Simulation summary

Within rev-vdW-DF2, PF3 adsorbed on Al/Ru-terminated RuAl(110) is found to have a ΔE_ZPE upon adsorption of 0.05 eV, a net Bader charge of the adsorbate of -0.14 e, a work function shift on adsorption at 1 adsorbate per 1.01 nm² of 0.38 eV and an ω_max of the adsorbate (harmonic) of 792 cm^-1.

Within rev-vdW-DF2, H2 on the Al-terminated (110) surface of D0₂₃ ZrAl3 is found to have a ΔE_ZPE upon adsorption of 0.03 eV, a net Bader charge of the adsorbate of -0.02 e, a work function shift on adsorption at 1 adsorbate per 1.47 nm² of -0.01 eV and an ω_max of the adsorbate (harmonic) of 4258 cm^-1.

Within rev-vdW-DF2, Rh(100) with adsorbed cyclo-C(CO)CHCHCHCH is found to have a ΔE_ZPE upon adsorption of -0.02 eV, a net Bader charge of the adsorbate of -0.26 e, a work function shift on adsorption at 1 adsorbate per 1.16 nm² of -0.40 eV and an ω_max of the adsorbate (harmonic) of 3105 cm^-1.